{"compound": "gaseous Fe(CO)4(CNMe)", "system": "name: tetracarbonyl(methyl isocyanide)iron", "method": "ωB97X-D3(BJ)", "charge on the Fe atom from Hirshfeld population analysis (HPA) [e]": -0.08, "minimum Hirshfeld charge on a single CO ligand [e]": -0.05, "highest Hirshfeld charge on any carbonyl ligand [e]": 0.02, "Hirshfeld charge on the methyl isocyanide ligand [e]": 0.21}
{"compound": "monoclinic HfO2", "space_group": "P2_1/c, monoclinic", "system": "Mn_Hf defect, charge 0, spin 3/2, about C1 symmetry, nucleus: Hf with 7 O at 2.04 to 2.22 Å, 3.1 Å from the atom with the most spin", "method": "PBEsol on HSE06 geometries", "Voronoi spin population of the atom [electrons]": 0.005}
{"compound": "perovskite DyAlO3", "system": "stress-free, space group Pnma, pseudocubic axes a ≤ b ≤ c", "method": "LDA", "remark": "the same calculation in PBEsol on the r2SCAN+rVV10 structure missed its lab check", "electronic dielectric constant along a": 4.07, "ε∞ along b": 4.20, "optical dielectric constant along the c axis": 4.20}
{"compound": "gas-phase reaction WCl2 → WCl + Cl", "method": "ωB97M(2)//PBE0-D3(BJ)", "remark": "a ground state's spin is unsure", "bond dissociation enthalpy at 298 K [kJ/mol]": 443.5}